Computed values

formula	space group	case	functional	result
PdPtCuIn	Pmmm	-	r2SCAN	number of electrons in occupied 4d states per Pd atom 9.4; centre of gravity of the occupied Pd 4d states with respect to the Fermi energy -3.11 eV; number of electrons in occupied 5d states per Pt atom 9.1; centre of gravity of the occupied Pt 5d states with respect to the Fermi energy -3.17 eV; number of electrons in occupied 3d states per Cu atom 9.7; centre of gravity of the occupied Cu 3d states with respect to the Fermi energy -2.55 eV
Hg₃Cd₃Sb₂Br₆	P3̄m1	recoil-free γ-ray resonance absorption by antimony-121	r²SCAN+rVV10	Sb Mössbauer isomer shift with respect to InSb 0.71 mm/s; Mössbauer quadrupole coupling of antimony 0.85 mm/s; electric field gradient Vzz at Sb -1.94 ×10²¹ V/m²; quadrupole asymmetry parameter for antimony 0.00